First-principles data

isolated neutral K–Ca diatomic system, lowest electronic state found, relative to the separate atoms by scalar-relativistic ωB97M-V (remark: not checked against measurements) → interaction energy at a separation of 0.2 Å 7444.7 eV, interaction energy at a separation of 0.25 Å 4804.4 eV, interaction energy at a separation of 0.3 Å 3193.0 eV, interaction energy at a separation of 0.35 Å 2190.3 eV, interaction energy at a separation of 0.4 Å 1561.4 eV, interaction energy at a separation of 0.45 Å 1148.6 eV
isolated neutral Cu–Sb diatomic system, lowest electronic state found, relative to the separate atoms by scalar-relativistic Hartree-Fock (remark: not checked against measurements) → interaction energy at a separation of 0.7 Å 685.9 eV, interaction energy at a separation of 0.8 Å 422.7 eV, interaction energy at a separation of 0.9 Å 267.6 eV, interaction energy at a separation of 1 Å 166.4 eV, interaction energy at a separation of 1.1 Å 103.1 eV, interaction energy at a separation of 1.2 Å 64.97 eV
an isolated pair of neutral Co and Se atoms, lowest electronic state found, relative to the separate atoms by scalar-relativistic MP2 (remark: not checked against measurements) → interaction energy at a separation of 1.4 Å 11.95 eV, interaction energy at a separation of 1.5 Å 5.801 eV, interaction energy at a separation of 1.6 Å 2.491 eV
isolated neutral Si–Sb diatomic system, lowest electronic state found, relative to the separate atoms by scalar-relativistic LDA (remark: not checked against measurements) → interaction energy at a separation of 0.25 Å 7630.8 eV, interaction energy at a separation of 0.3 Å 5084.7 eV, interaction energy at a separation of 0.35 Å 3526.4 eV, interaction energy at a separation of 0.45 Å 1792.2 eV, interaction energy at a separation of 0.5 Å 1325.7 eV, interaction energy at a separation of 0.6 Å 780.2 eV
isolated neutral Mg–Se diatomic system, lowest electronic state found, relative to the separate atoms by scalar-relativistic PBE0 (remark: not checked against measurements) → interaction energy at a separation of 1.1 Å 45.56 eV, interaction energy at a separation of 1.2 Å 31.07 eV, interaction energy at a separation of 1.3 Å 21.10 eV, interaction energy at a separation of 1.4 Å 13.95 eV, interaction energy at a separation of 1.5 Å 8.752 eV, interaction energy at a separation of 1.6 Å 5.008 eV
isolated neutral Ni–Pd diatomic system, lowest electronic state found, relative to the separate atoms by scalar-relativistic Hartree-Fock (remark: not checked against measurements) → interaction energy at a separation of 0.7 Å 573.3 eV, interaction energy at a separation of 0.8 Å 334.8 eV, interaction energy at a separation of 0.9 Å 205.7 eV, interaction energy at a separation of 1 Å 130.3 eV, interaction energy at a separation of 1.1 Å 82.91 eV, interaction energy at a separation of 1.2 Å 53.95 eV
isolated neutral La–Hg diatomic system, lowest electronic state found, relative to the separate atoms by scalar-relativistic Hartree-Fock (remark: not checked against measurements) → interaction energy at a separation of 0.9 Å 586.2 eV, interaction energy at a separation of 1 Å 369.1 eV, interaction energy at a separation of 1.1 Å 236.2 eV, interaction energy at a separation of 1.2 Å 154.3 eV, interaction energy at a separation of 1.3 Å 103.0 eV, interaction energy at a separation of 1.4 Å 69.99 eV
an isolated pair of neutral Ar and Y atoms, lowest electronic state found, relative to the separate atoms by scalar-relativistic Hartree-Fock (remark: not checked against measurements) → interaction energy at a separation of 3.25 Å 0.291 eV, interaction energy at a separation of 3.5 Å 0.199 eV
isolated neutral P–Hg diatomic system, lowest electronic state found, relative to the separate atoms by scalar-relativistic PBE0 (remark: not checked against measurements) → interaction energy at a separation of 0.25 Å 11082.3 eV, interaction energy at a separation of 0.3 Å 7102.3 eV, interaction energy at a separation of 0.35 Å 4785.1 eV, interaction energy at a separation of 0.4 Å 3332.9 eV, interaction energy at a separation of 0.45 Å 2369.3 eV, interaction energy at a separation of 0.5 Å 1719.1 eV
isolated neutral Na–Hf diatomic system, lowest electronic state found, relative to the separate atoms by scalar-relativistic LDA (remark: not checked against measurements) → interaction energy at a separation of 0.25 Å 7554.8 eV, interaction energy at a separation of 0.3 Å 4835.9 eV, interaction energy at a separation of 0.35 Å 3199.8 eV, interaction energy at a separation of 0.4 Å 2205.6 eV, interaction energy at a separation of 0.45 Å 1570.7 eV, interaction energy at a separation of 0.5 Å 1141.3 eV
isolated neutral P–Pd diatomic system, lowest electronic state found, relative to the separate atoms by scalar-relativistic r2SCAN (remark: not checked against measurements) → interaction energy at a separation of 0.25 Å 7485.8 eV, interaction energy at a separation of 0.3 Å 4951.1 eV, interaction energy at a separation of 0.35 Å 3448.0 eV, interaction energy at a separation of 0.4 Å 2425.6 eV, interaction energy at a separation of 0.45 Å 1733.7 eV, interaction energy at a separation of 0.5 Å 1271.0 eV
an isolated pair of neutral Zr and Sb atoms, lowest electronic state found, relative to the separate atoms by scalar-relativistic CCSD(T) (remark: not checked against measurements) → interaction energy at a separation of 0.4 Å 5585.0 eV, interaction energy at a separation of 0.45 Å 3984.4 eV, interaction energy at a separation of 0.5 Å 2949.5 eV, interaction energy at a separation of 0.6 Å 1709.2 eV, interaction energy at a separation of 0.7 Å 1011.2 eV, interaction energy at a separation of 0.8 Å 603.4 eV